harmonic transition-state theory on rev-vdW-DF2 predicts that the dissociation of adsorbed CH2 into adsorbed CH and H on the Ni/Si-terminated NiSi(111) surface (remark: this method missed its lab check on barriers) has a log10 k_fwd (s⁻¹) at 200 °C of 1.1, a log10 k_fwd (s⁻¹) at 300 °C of 3.2, a log10 k_fwd (s⁻¹) at 400 °C of 4.7 and a log₁₀(k_−1/s⁻¹), reverse step, per site with θ = 1 for each reacting adsorbate, T = 300 °C of 2.4.